Computed values

crystal, system, method, r(Co···C) of the scissile bond in the transition structure [Å], magnitude of the imaginary frequency at the transition state in the rigid-slab approximation [cm⁻¹], net Bader charge on the adsorbate in the activated complex [e], ZPE correction to the forward barrier [eV]
"Co(CH2CHCH2)(CO)3* → Co(CH2CHCH2)(CO)2* + CO* on the (100) face of CoSi, Co/Si-terminated, with 5.1 CH3 nm⁻² preadsorbed", 1.56 nm² cell, rev-vdW-DF2, 2.52, 151, -0.54, -0.03